Computed values

We ran r2SCAN on HSE06 geometries on Au on a lattice site in cubic diamond (C) (charge -1, spin 1, about C3v symmetry, nucleus: C with 4 C at 1.48 to 1.57 Å, 2.55 Å from the atom with the most spin, mean of 3 alike) (remark: in a test radical the isotropic part was over 25% off the all-electron value) and found that its A_iso(¹³C) is 5.52 MHz and its axial component b of the carbon-13 hyperfine tensor (A∥ = a + 2b) is 0.71 MHz.